{"compound": "cubic SrSe(100) on orthorhombic Ba2PdF6(100)", "method": "r2SCAN+rVV10", "work of interfacial separation [J/m2]": 1.08, "minimum interfacial distance [Å]": 2.35, "interface dipole potential step ΔV [eV]": -0.303}
{"compound": "face-centered cubic Al(100) on defect chalcopyrite ZnAl2Se4(001), lattice match 2", "method": "r2SCAN+rVV10", "remark": "this method failed a lab check: work of separation", "work of interfacial separation [J/m2]": 0.659}
{"compound": "monoclinic Nb2O5(001) on orthorhombic Cs2P3(001)", "method": "r2SCAN+rVV10", "work of interfacial separation [J/m2]": 0.393, "minimum interfacial distance [Å]": 2.83, "interface dipole potential step ΔV [eV]": 3.81}
{"compound": "P-3m1 PdTe2(0001) on Fm-3m SrTe(100)", "method": "r2SCAN+rVV10", "remark": "this method failed a lab check: work of separation", "work of interfacial separation [J/m2]": 0.421}
{"compound": "P4/mmm FePt(101) on R-3c GaF3(01-12)", "method": "r2SCAN+rVV10", "remark": "this method failed a lab check: work of separation", "work of interfacial separation [J/m2]": 1.09}
{"compound": "Fm-3m Cu(100) on P63mc MgTe(11-20), fit 2", "method": "r2SCAN+rVV10", "remark": "this method failed a lab check: work of separation", "work of interfacial separation [J/m2]": 1.07}
{"compound": "trigonal SrMg2N2(10-11) on cubic BeSe(110)", "method": "r2SCAN+rVV10", "work of interfacial separation [J/m2]": 0.758, "minimum interfacial distance [Å]": 1.56, "interface dipole potential step ΔV [eV]": -1.67}
{"compound": "NaCl-type KI(100) on tetragonal CuInSe2(110), lattice match 2", "method": "r2SCAN+rVV10", "work of interfacial separation [J/m2]": 0.242, "minimum interfacial distance [Å]": 3.00, "interface dipole potential step ΔV [eV]": -1.11}
{"compound": "α-CaF2(110) on orthorhombic Sc2Se3(001)", "method": "r2SCAN+rVV10", "work of interfacial separation [J/m2]": 0.802, "minimum interfacial distance [Å]": 1.97, "interface dipole potential step ΔV [eV]": -1.87}
{"compound": "Pt(111)/YOF(0001) interface", "method": "r2SCAN+rVV10", "remark": "this method failed a lab check: a work of adhesion's change between two substrates", "work of separation (WoS) [J/m2]": 0.540, "W_ad (capped at 2γ_metal) [J/m2]": 0.538, "angle of contact [deg]": 138}
{"compound": "cubic spinel ZnAl2S4(111) on β-Zr2N2S(0001)", "method": "r2SCAN+rVV10", "work of interfacial separation [J/m2]": 1.52, "minimum interfacial distance [Å]": 2.01, "interface dipole potential step ΔV [eV]": -0.0312}
{"compound": "F-43m AlP(110) on Pnma SnS(100)", "method": "r2SCAN+rVV10", "work of interfacial separation [J/m2]": 0.611, "minimum interfacial distance [Å]": 2.27, "interface dipole potential step ΔV [eV]": 1.18}
{"compound": "Pm-3m ZrRu(100) on I4/mmm In(001)", "method": "r2SCAN+rVV10", "work of interfacial separation [J/m2]": 3.48, "minimum interfacial distance [Å]": 2.85, "work function of ZrRu minus that of In [eV]": 0.149}
{"compound": "I4/mmm La2BiO2(101) on Pm-3m TaIr3(100)", "method": "r2SCAN+rVV10", "work of interfacial separation [J/m2]": 2.65, "minimum interfacial distance [Å]": 1.99, "work function of La2BiO2 minus that of TaIr3 [eV]": -1.87}
{"compound": "hexagonal Si3N4(10-10) on orthorhombic perovskite BaTiO3(010)", "method": "r2SCAN+rVV10", "work of interfacial separation [J/m2]": 1.61, "minimum interfacial distance [Å]": 1.63, "interface dipole potential step ΔV [eV]": 1.16}
{"compound": "Pmc21 InGaN2(100) [wurtzite (11-20)] on I4mm BaSrTi2O6(110) [perovskite (100)]", "method": "r2SCAN+rVV10", "work of interfacial separation [J/m2]": 2.76, "minimum interfacial distance [Å]": 1.98, "interface dipole potential step ΔV [eV]": -0.559}
{"compound": "face-centered cubic Al(100) on tetragonal ThOTe(001)", "method": "r2SCAN+rVV10", "remark": "this method failed a lab check: work of separation", "work of interfacial separation [J/m2]": 0.438}
{"compound": "cubic ZnTe(100) on cubic PbS(100)", "method": "r2SCAN+rVV10", "work of interfacial separation [J/m2]": 0.629, "minimum interfacial distance [Å]": 2.36, "interface dipole potential step ΔV [eV]": 0.858}
{"compound": "P-6m2 NbN(10-10) on Pn-3m Cu2O(110)", "method": "r2SCAN+rVV10", "remark": "this method failed a lab check: work of separation", "work of interfacial separation [J/m2]": 1.30}
{"compound": "trigonal Sb2Te(0001) on triclinic HfZrO4(001) [baddeleyite (001)]", "method": "r2SCAN+rVV10", "remark": "this method failed a lab check: work of separation", "work of interfacial separation [J/m2]": 0.432}
{"compound": "rhombohedral KTbS2(10-14) on rhombohedral BaTiF6(01-12)", "method": "r2SCAN+rVV10", "work of interfacial separation [J/m2]": 0.657, "minimum interfacial distance [Å]": 2.19, "interface dipole potential step ΔV [eV]": 0.0307}
{"compound": "hexagonal Ti(0001) on cubic SrO(100)", "method": "r2SCAN+rVV10", "remark": "this method failed a lab check: work of separation", "work of interfacial separation [J/m2]": 1.43}
{"compound": "trigonal Ti2O(01-11) on tetragonal MgAs4(100), lattice match 2", "method": "r2SCAN+rVV10", "remark": "this method failed a lab check: work of separation", "work of interfacial separation [J/m2]": 1.93}
{"compound": "monoclinic MoO2(10-1) on hexagonal AlN(11-20)", "method": "r2SCAN+rVV10", "remark": "this method failed a lab check: work of separation", "work of interfacial separation [J/m2]": 2.05}